Computed values

Rb2LiAgBr2Cl2 [Pmm2, #25]; PET-OMat-S (machine-learned potential); shear modulus (Hill average): 6.79 GPa; Young's modulus (Hill average): 17.97 GPa; Poisson's ratio (Hill average): 0.323; longitudinal speed of sound in a polycrystal: 2.757 km/s; transverse speed of sound in a polycrystal: 1.410 km/s; elastic Debye temperature: 149.1 K
Mg6ZnGa2 [P-62m, #189]; SevenNet-l3i5 (machine-learned potential); shear modulus (Hill average): 13.45 GPa; Young's modulus (Hill average): 36.79 GPa; elastic constant C11: 71.48 GPa; elastic constant C12: 38.91 GPa; elastic constant C13: 39.88 GPa; elastic constant C33: 48.14 GPa
In4AlP3As2 [I-4m2, #119], lattice parameters set to In4AlP3Sb2 values; DFT-r2SCAN; shear modulus (Hill average): 32.93 GPa; Young's modulus (Hill average): 78.46 GPa; elastic constant C11: 91.38 GPa; elastic constant C12: 8.90 GPa; elastic constant C13: 26.91 GPa
Y2ZnN [Cmcm]; PET-OMat-S (machine-learned potential); shear modulus (Hill average): 41.39 GPa; Young's modulus (Hill average): 106.3 GPa; Poisson's ratio (Hill average): 0.284; longitudinal speed of sound in a polycrystal: 4.943 km/s; transverse speed of sound in a polycrystal: 2.714 km/s; elastic Debye temperature: 337.6 K
Na2ScTiSe4 [P2/m, #10]; SevenNet-0 (machine-learned potential); shear modulus (Hill average): 22.22 GPa; Young's modulus (Hill average): 57.35 GPa; Poisson's ratio (Hill average): 0.290; longitudinal speed of sound in a polycrystal: 4.231 km/s; transverse speed of sound in a polycrystal: 2.299 km/s; elastic Debye temperature: 270.7 K
Cd3Zn5S6Te2 [P3m1, #156]; SevenNet-0+D3(BJ) (machine-learned potential); shear modulus (Hill average): 14.29 GPa; Young's modulus (Hill average): 39.79 GPa; elastic constant C11: 84.51 GPa; elastic constant C12: 53.95 GPa; elastic constant C13: 44.88 GPa; elastic constant C33: 99.02 GPa
beta-PbO [Pbcm]; r2SCAN+D3(BJ); shear modulus (Hill average): 13.75 GPa; Young's modulus (Hill average): 35.49 GPa; Poisson's ratio (Hill average): 0.291
Pt3PdGe4 [Pm, #6], lattice parameters set to Pt3NiGe4 values; PET-OMat-S (machine-learned potential); shear modulus (Hill average): 51.53 GPa; Young's modulus (Hill average): 140.2 GPa; Poisson's ratio (Hill average): 0.361; longitudinal speed of sound in a polycrystal: 4.320 km/s; transverse speed of sound in a polycrystal: 2.017 km/s; elastic Debye temperature: 267.8 K